First-principles data

crystal	system	method	remark	result
thermal-mode ALD Rh on Rh(211) (precursor: Rh(2,4-pentanedionate)(CO)$_{2}$, co-reactant: HCOOH)	doses: 10 Pa for 2 s then 100 Pa for 10 s, with 5 s purges, acac: acetylacetonate	a mean-field microkinetic model on optB88-vdW//rev-vdW-DF2 (worse than guessing on published processes)	this model missed its lab check; every site acts as a step edge in the model; the precursor already loosens a ligand as it lands; the model has no sink for the precursor's carbon, so any that stays limits growth; self-limited growth	net number of Rh atoms deposited per unit area per cycle at 400 °C 4.2 atoms/nm²
thermal ALD of RhSi on silicon-terminated RhSi(011) (MnP structure type, b < a < c) with RhF$_{6}$ as the precursor followed by Si$_{2}$H$_{6}$ as the co-reactant	doses: 10 Pa for 2 s then 100 Pa for 10 s, with 5 s purges	a mean-field microkinetic model on RPBE//rev-vdW-DF2 (worse than guessing on published processes)	this model missed its lab check; some by-products' volatility is assumed; saturation is unsure, as dense layers rebuild the surface; etching; that may be false, as this functional puts deposition too far uphill; the amount may depend on the film's assumed reach; etching may be this functional's error	net number of Rh atoms deposited per unit area per cycle at 400 °C -7.5 atoms/nm²; net number of Si atoms deposited per unit area per cycle at 400 °C -7.5 atoms/nm²